First-principles data

InGaZnO4 (amorphous), In atom (bonded to 6 O at 2.12 to 2.29 Å), pristine, quenched model 4 by r²SCAN with semicore states (remark: such values missed their lab check, which had only other elements; a learned potential made the glass) → ¹¹⁵In NQCC (C_Q) 138 MHz